Compound & Symmetry & Case & Functional & Remark & Result & measured \\
\hline
orthorhombic Al1 As2 B2 P1 & Imm2, orthorhombic & +2% strain along the [010] axis, no transverse cell relaxation & Hartree-Fock & - & theoretical band gap 6.92 eV & - \\
tetragonal O4 Sr2 Ta1 & I4/mmm, tetragonal & external pressure of 2 GPa & hybrid DFT (HSE06) & - & lowest optical phonon at the zone centre (negative if imaginary) 93.70 cm⁻¹ & - \\
ScMgPt2Al & I-4m2 & - & hybrid DFT (HSE06) & - & lowest optical phonon at the zone centre (negative if imaginary) 90.29 cm⁻¹ & - \\
orthorhombic Au2 Nb1 & Immm, orthorhombic & - & hybrid DFT (HSE06) & without LO-TO splitting & highest zone-center phonon 175 cm-1 & - \\
YRuIrSi2 & I-4m2 & - & PET-OMat-S (machine-learned potential) & - & lowest optical phonon at the zone centre (negative if imaginary) 130.2 cm⁻¹ & - \\
monoclinic Br2 Cd1 F1 Tl1 & P2$_1$/m, monoclinic & +1% (001) biaxial strain & hybrid DFT (HSE06) & - & theoretical smallest direct gap 4.243 eV & - \\
In2S3 & C2/m & - & DFT (r2SCAN) & - & formation energy -0.74 eV/atom & In2S3 (I41/amd): formation enthalpy = -82.8 kcal/mol, or -0.718 eV/atom (Knudsen mass spectrometry) \\
cubic Cs2 H6 Pd1 & Fm-3m, cubic & - & DFT (r2SCAN) & without LO-TO splitting & highest zone-center phonon 1961 cm-1 & - \\
tetragonal Ca2 Cl2 Mn1 O2 & I4/mmm, tetragonal & - & LDA+U & - & magnetic moment 0.71 μB/atom & - \\
Ga2Al3N3P2 & R3m & at 5 GPa & DFT (r2SCAN) & - & change in volume -3.491 % & - \\
orthorhombic Lu4 O4 S3 & Amm2, orthorhombic & - & optB86b-vdW & doubtful: it includes the strain energy of another functional's geometry & formation energy -3.05 eV/atom & - \\
tetragonal Ag1 Ga1 Mg2 Te4 & I-42m, tetragonal & - & DFT (PBEsol) & - & bulk modulus 42 GPa & - \\